* Mn4N3 [P4/mmm]: DFT-r2SCAN maximum local moment m_max 3.38 μB, volume magnetization μ0M 0.09 T, abs(P(EF)) 26 %, FM stabilisation energy against the most favourable competing order -211 meV per magnetic atom
* TaFe6P4 [P-6m2], (11-21) surface: DFT-r2SCAN γ_surf 1.60 J/m^2